Q: What does DFT-LDA give for a (110) slab of cubic K3Sb (17.4 Å slab)?
A: The electron affinity χ is 2.5 eV.
Experimentally, K3Sb (cubic, Fm-3m) has an electron affinity of 0.9 eV (p-type).